DFT results

We ran LAK on orthorhombic scandium monogermanide (Cmcm) (remark: not checked against measurements) and found that its spin-summed Fermi surface area is 19.3 Å⁻², its average Fermi velocity is 5.43 ×10⁵ m/s and its electronic density of states at the Fermi energy, N(EF) is 0.436 states/(eV atom). We ran r2SCAN + SOC on tetragonal B2Co2Y (I4/mmm) (remark: not checked against measurements) and found that its spin-summed Fermi surface area is 21.3 Å⁻², its average Fermi velocity is 5.50 ×10⁵ m/s and its electronic density of states at the Fermi energy, N(EF) is 0.294 states/(eV atom). We ran LAK on tetragonal Rh2Si2Y (I4/mmm) (remark: not checked against measurements) and found that its spin-summed Fermi surface area is 19.3 Å⁻², its average Fermi velocity is 6.15 ×10⁵ m/s and its electronic density of states at the Fermi energy, N(EF) is 0.435 states/(eV atom). We ran LAK on CrB-type scandium monosilicide (remark: not checked against measurements) and found that its spin-summed Fermi surface area is 20.6 Å⁻², its average Fermi velocity is 5.18 ×10⁵ m/s and its electronic density of states at the Fermi energy, N(EF) is 0.468 states/(eV atom). We ran TASK on epsilon-Au3In (axes labelled so that a is shorter than b) (remark: not checked against measurements) and found that its spin-summed Fermi surface area is 32.7 Å⁻², its average Fermi velocity is 14.4 ×10⁵ m/s and its electronic density of states at the Fermi energy, N(EF) is 0.269 states/(eV atom). We ran LAK on antifluorite diiridium phosphide (remark: not checked against measurements; the lattice has imaginary phonons at 295 K in one or more functionals) and found that its spin-summed Fermi surface area is 33.4 Å⁻², its average Fermi velocity is 12.0 ×10⁵ m/s and its electronic density of states at the Fermi energy, N(EF) is 0.249 states/(eV atom). When hexagonal lithium monoboride (P63/mmc) is calculated with TASK (remark: not checked against measurements; the lattice has imaginary phonons at 295 K in one or more functionals), the spin-summed Fermi surface area is 17.8 Å⁻², the average Fermi velocity is 9.42 ×10⁵ m/s and the electronic density of states at the Fermi energy, N(EF) is 0.158 states/(eV atom). When LiNi2Sn (Fm-3m) is calculated with r2SCAN (remark: not checked against measurements; the lattice has imaginary phonons at 295 K in one or more functionals), the spin-summed Fermi surface area is 41.7 Å⁻², the average Fermi velocity is 6.29 ×10⁵ m/s and the electronic density of states at the Fermi energy, N(EF) is 0.573 states/(eV atom).